DFT results

| Formula | Space group | Case | Theory | Average volume per atom [A^3/atom] |
|---|---|---|---|---|
| NbTa₅Si₄ | P4/m, no. 83 | - | optB88-vdW | 16 |
| SnTiBa₂O₆ | Fm-3m, no. 225 | at 3 GPa | BLYP | 14 |